DFT results

When CrN (chromium(III) nitride) in I4/mmm, #139 is calculated with PBEsol, the electronic DOS in a window of about ±0.4 eV centered on the Fermi energy is 0.787 states/eV per atom and the highest spin magnetic moment among all atomic sites is 1.960 μ_B. Experiment gives CrN (orthorhombic, Pnma) an ordered moment of 2.4 μB (for Cr).
When the niobium vanadium oxide NbV3O10 in Pm, #6 is calculated with r2SCAN+D3(BJ), the hole effective mass (harmonic mean over directions) is 2.171 m0.